Calculated properties

RPBE//r2SCAN+rVV10 gives a neutral Cd atom on Ga's site in bare GaAs(111)A-(2×2) (1.66 nm² cell) (remark: r2SCAN+rVV10 missed its lab check) a segregation energy from the fifth atomic layer to the top atomic layer (negative if favourable) of -0.46 eV and a relative energy of the impurity in the third vs. the fifth atomic layer (negative if the third is more stable) of -0.25 eV.